Simulation summary

| Crystal | Case | Functional | Remark | Work function of the uncoated surface [eV] |
|---|---|---|---|---|
| adsorbate-free Cu(100) surface | ordered monolayer of the thiol C18H38S (R-SH → RS* + ½ H2, R = octadecyl), 3.94 molecules per nm², 1 per cell | BEEF-vdW on rev-vdW-DF2 geometries | not checked against measurements | 4.73 |